Computed values

- Co(iPr-dad) adsorbed on Co/Si-terminated CoSi(100) precovered with 15.4 Si per nm², 1.56 nm² cell, iPr-dad: 1,4-diisopropyl-1,4-diazabutadiene: rev-vdW-DF2 (remark: the surface itself rearranges; the layer rearranges into a higher form than its reference, and a lower one may exist; the layer is metastable) largest Co-C bond length inside the adsorbate 2.12 angstrom